First-principles data

MgCu$_{2}$GeSe$_{4}$ in Pmn2$_{1}$, No. 31 was studied in a fit to the RPA's screening (on r2SCAN's bands), where its screening wave vector equals 1.19 Å⁻¹.
Within DFT (r2SCAN), Y3Te3S in I4132 is found to have a B$_{0}$ of 47 GPa.
Within TASK, Ba2TiOF6 in Cc is found to have a calculated difference between the minimum direct gap and the fundamental gap with the TASK functional of 0.00 eV.
Within r2SCAN+U, V3MoO6 in R3 is found to have a formation energy from the elements of -2.35 eV/atom.
Within G0W0@r2SCAN, In$_{3}$Na$_{2}$Ge in Cm, No. 8 is found to have an excited-electron lifetime at 2 eV from one-shot GW of 7.5 fs, a G0W0 electron inelastic mean free path at 2 eV of 5.2 nm, a G0W0 electron inelastic mean free path at 5 eV of 1.6 nm, a G0W0 quasiparticle lifetime of holes 2 eV below the Fermi level of 5.3 fs and a G0W0 hole inelastic mean free path at 2 eV of 2.8 nm.
Within HSE06, with r2SCAN's spin-orbit correction, Ag2TeO3 in P21/c (wavelength: 355, thickness: 2000, diameter: 50, bias: 3, gap: HSE06, bands: semilocal, electron mobility: 40) (remark: with an input set by hand) is found to have a calculated photodiode E$_{g}$ of 3.25 eV.
Within an optimally tuned hybrid (PBE-based), Y$_{2}$BaO$_{4}$ in Pnma, No. 62 is found to have an optimally tuned α$_{SR}$ of 26.3 % and a mean-square spread of the Wannier orbital chosen for optimal tuning of 1.52 Å².
NbTaLi$_{6}$Te$_{8}$ in P-4m2, No. 115 was studied in MPB, on r2SCAN with the gap of HSE06, where its short-wavelength limit of anomalous group-velocity dispersion in a waveguide equals 1045 nm.
ZnAl2GeN4 in Pmn21 was studied in hybrid DFT (HSE06), where its calculated direct band gap equals 4.47 eV.
The (11-20) surface of Ni6ZnSb in P-6m2 was studied in DFT (r2SCAN), where its surface energy γ equals 1.68 J m⁻².
Within DFT (r2SCAN), the (001) surface of Th4B2C5 in C2/m is found to have a surface energy γ of 1.73 J m⁻².
Within DFT (r2SCAN), the (101) surface of NdRhCu in Imma is found to have a surface energy γ of 1.40 J m⁻².